Computed values

DFT-LDA predicts that hexagonal manganese telluride (P6₃/mmc, hexagonal) (external pressure of 2 GPa) (remark: doubtful) has a DOS within ~0.2 eV of EF of 0.315 states/eV per atom.
DFT (PBEsol) predicts that K2PtCl6-type rubidium hafnium chloride has a ν_VRH of 0.268, an aggregate compressional wave velocity VP of 2.639 km s⁻¹, a vt (polycrystal) of 1.486 km s⁻¹ and a θD from elastic constants of 162.2 K.